Computed values

| Crystal | Case | Method | Remark | Bader charge of the reacting W atom at the transition state [e] | Bader charge of the reacting Hf atom at the transition state [e] | Bader charge of the reacting N atom at the transition state [e] |
|---|---|---|---|---|---|---|
| W (110), bare | reaction Hf(NMe2)4 → Hf(NMe2)3* + NMe2* (Hf(NMe2)4 = tetrakis(dimethylamido)hafnium) at a full inhibitor layer of dichlorodimethylsilane (bound by SiMe2Cl2 → SiC2H6* + 2 Cl*; 2.0 per nm²), 1.48 nm² cell | r²SCAN+rVV10 | the inhibitors move aside, over an unknown barrier | 0.38 | 2.42 | -1.20 |